First-principles data

Task: estimate the DFT-PBEsol result for the step along [0001] on the (10-10) surface of Co (space group P63/mmc) (unreconstructed, one layer high) (remark: not checked against measurements; not resolved from the numerical error).
Answer: step-step interaction coefficient A (energy per unit length A/w², terrace width w) 36 meV Å

Task: estimate the DFT-PBEsol result for the triangular-microfaceted close-packed step (B step) between Ti-terminated (111) terraces of titanium nitride (space group Fm-3m, No. 225) (1 ML high, unreconstructed) (remark: not checked against measurements; the unreconstructed terrace may be unstable against steps; not resolved from the numerical error).
Answer: step-step interaction coefficient A (energy per unit length A/w², terrace width w) 1102 meV Å